First-principles data

| Crystal | Case | Functional | B-I distance (bond that the reaction forms) [Å] | B-I Mayer bond order (bond that the reaction forms) |
|---|---|---|---|---|
| intermediate in the gas-phase formation of TaH3I2 and BH2I from TaH2I3 and BH3 via ligand exchange | 2S+1 = 1, both reactant-side and product-side bonds present | ωB97X-D3(BJ) | 2.24 | 0.90 |